{"formula": "Sc2GaAlN4", "sg": "P2/m", "case": "Sn-for-Al substitution, 1 in every 4 substituted", "xc": "PET-MAD-S 1.6 (machine-learned potential)", "substitution energy [eV]": 3.36}
{"formula": "Au3In4", "sg": "C2/m", "case": "neutral B interstitial, 28 atoms/cell", "xc": "DFT-r2SCAN", "largest shift of a host atom [Å]": 0.722}
{"formula": "YAuIn (10-10) surface", "sg": "P-62m", "case": "19.8 Å thick film", "xc": "DFT-r2SCAN", "calculated band gap [eV]": 0.00}
{"formula": "TaNbC2", "sg": "P4/nmm", "case": "(100) surface, 4.7 Å film", "xc": "DFT-PBEsol", "density of states within about 0.2 eV of the Fermi level [states/eV per atom]": 0.685}
{"formula": "TiTe", "sg": "Pnma", "case": "(010) surface, 11.0 Å film", "xc": "r²SCAN+rVV10", "density of states within about 0.2 eV of the Fermi level [states/eV per atom]": 0.630}
{"formula": "Sc4BiSb2", "sg": "I-42d", "case": "neutral H interstitial, 28-atom cell", "xc": "DFT-HSE06", "density of states within about 0.4 eV of the Fermi level [states/eV per atom]": 0.765}
{"formula": "GaAl4PSb4", "sg": "Imm2", "xc": "DFT-PBEsol", "longitudinal speed of sound in a polycrystal [km/s]": 4.831, "transverse speed of sound in a polycrystal [km/s]": 2.724, "elastic Debye temperature [K]": 300.2}
{"formula": "YbPt3", "sg": "Pm-3m", "case": "Ir-for-Pt substitution, 1 in every 24 substituted", "xc": "DFT-r2SCAN", "remark": "4f moments left out", "density of states within about 0.4 eV of the Fermi level [states/eV per atom]": 0.731, "net spin moment of the cell [μB]": 0.002, "largest spin moment on one atom [μB]": 0.000}
{"formula": "PtPdGe4", "sg": "R-3m", "case": "neutral Ge antisite on the Pd site, 24 atoms/cell", "xc": "DFT-PBEsol", "density of states within about 0.4 eV of the Fermi level [states/eV per atom]": 0.418}
{"formula": "Au2AgAlTe4", "sg": "I-42m", "case": "Bi substituting for Au, 1 in 8", "xc": "DFT-r2SCAN", "lattice constant a [Å]": 6.291, "lattice constant c [Å]": 12.58, "mean distance from the doped site to its 4 nearest neighbours [Å]": 2.999, "change in volume per atom [%]": 2.697}
{"formula": "Ca3AuIn3Ge2", "sg": "P-62m", "xc": "DFT-r2SCAN", "density of states within about 0.2 eV of the Fermi level [states/eV per atom]": 0.185}
{"formula": "CaZnIn5", "sg": "P4/mmm", "case": "Na-for-Ca substitution, 1 in every 4 substituted", "xc": "HISS", "density of states within about 0.4 eV of the Fermi level [states/eV per atom]": 0.371}